According to r²SCAN+rVV10, TlNbH2Cl8 (space group P-1) has a ΔEf of -1.22 eV per atom.
At the r²SCAN+U level, Rb2LiPuCl6 (space group Fm-3m) shows a ΔEf of -2.31 eV per atom.
At the r2SCAN level, La2TcPt3Si4 (space group P-4m2) shows a ΔEf of -1.11 eV per atom.
At the r2SCAN level, Mg15V (space group P-6m2) shows a ΔEf of 0.04 eV per atom.